Computed values

Task: estimate the RPBE result for lattice diffusion of F in Rh (remark: the same calculation in r2SCAN missed its lab check).
Answer: activation energy including any defect formation 2.32 eV